According to r2SCAN+D3(BJ)-ATM, a neutral B interstitial in NbMo15 (space group Pm-3m) (32-atom cell) has a DOS near EF (about ±0.4 eV) of 0.594 states/eV per atom.